Q: What does DFT-r2SCAN give for an In atom (neighbours O at 2.06, 2.13, 2.14, 2.20 and 2.24 Å; nearest metal Ga at 3.05 Å; 2.21 Å from the defect) at an O vacancy (charge +2; the missing O was bonded to 1 In and 2 Ga; nearest metals Ga at 2.1 Å, In at 2.2 Å, Ga at 2.6 Å, Ga at 2.8 Å and In at 3.6 Å) in indium gallium oxide (amorphous, 2 In per 1 Ga) (remark: such values missed their lab check, which had only other elements; a learned potential made the glass; includes a lasting rearrangement of the glass; the sign means little, as η is near 1)?
A: The ¹¹⁵In C_Q is -294 MHz and the electric field gradient asymmetry parameter is 0.92.

Q: What does LAK on r2SCAN geometries give for an In atom (bonded to 5 O; 2.55 Å from the defect) at interstitial H (charge +1; as a hydroxyl; nearest metals Zn at 2.5 Å, In at 2.6 Å, In at 2.6 Å, Zn at 2.7 Å and In at 2.8 Å) in indium zinc oxide (amorphous, 2 In per 1 Zn) (remark: such values missed their lab check, which had only other elements; a learned potential made the glass)?
A: The ¹¹⁵In C_Q is -143 MHz.

Task: estimate the DFT-r2SCAN result for an In atom (bonded to 5 O; to 6 O without the defect; 2.45 Å from the defect) at an O vacancy (charge 0; the missing O was bonded to 3 In; nearest metals In at 1.8 Å, In at 1.9 Å, In at 2.4 Å, Zn at 3.0 Å and In at 3.8 Å) in amorphous In-Zn oxide (In:Zn = 5:1) (remark: such values missed their lab check, which had only other elements; a learned potential made the glass; the sign means little, as η is near 1).
Answer: ¹¹⁵In C_Q -244 MHz and electric field gradient asymmetry parameter 0.94

Q: What does HSE06 on r2SCAN geometries give for an In atom (bonded to 5 O at 2.07 to 2.18 Å) in amorphous In-Ga-Zn oxide (In:Ga:Zn = 10:1:1) (defect-free, quenched sample 6) (remark: such values missed their lab check, which had only other elements; a learned potential made the glass)?
A: The ¹¹⁵In C_Q is -135 MHz.